Simulation summary

Compound; Symmetry; System; measured; Theory; Remark; Result
Na2MnSnSe4; I-4; -; -; DD-RSH-CAM; -; "calculated largest spacing between adjacent energy levels near the Fermi level 2.890 eV; calculated occupied-unoccupied gap 2.890 eV; maximum local spin moment 4.611 μB"
Li2CdSiS4; I-4; vanadium incorporated on the Si sublattice, 1 of 4 replaced; undoped Li2CdSiS4 (orthorhombic, Pmn21): band gap 3.76 eV; MVS; -; "calculated largest spacing between adjacent energy levels near the Fermi level 1.573 eV; calculated occupied-unoccupied gap 0.193 eV"
VAl2B2O7; R32; W incorporated on the vanadium sublattice, 1 of 4 replaced; -; hybrid DFT (HSE06); doubtful; calculated largest spacing between adjacent energy levels near the Fermi level 1.581 eV
K2ScBiTe4; P2/m; Se incorporated on the Te sublattice (next to 2 Bi, 3 K and 1 Sc), 1 of 16 replaced; -; DSH; -; "calculated largest spacing between adjacent energy levels near the Fermi level 2.320 eV; calculated occupied-unoccupied gap 2.320 eV"